Simulation summary

r2SCAN on HSE06 geometries gives Cd on C's site in C (Fd-3m) (charge 0, spin 1, about C3v symmetry, nucleus: C with 4 C at 1.52 to 1.54 Å, 3.68 Å from the atom with the most spin, mean of 6 alike) (remark: in a test radical the isotropic part was over 25% off the all-electron value) a carbon-13 contact hyperfine coupling of 3.83 MHz and an anisotropic ¹³C HFC A_aniso (A∥ = A_iso + 2A_aniso) of 0.82 MHz.
PBEsol on HSE06 geometries gives a pair made of vanadium on the silicon site and a vacancy on the carbon sublattice in 4H-silicon carbide (4H polytype, charge +2, spin 1/2, on the hexagonal site of C and the quasi-cubic site of Si, about Cs symmetry, nucleus: C with 4 Si at 1.86 to 1.97 Å, 2.85 Å from the atom with the most spin) a carbon-13 contact hyperfine coupling of 15.8 MHz, an anisotropic ¹³C HFC A_aniso (A∥ = A_iso + 2A_aniso) of 3.43 MHz and a net spin within the atom's Voronoi cell of 0.031 electrons.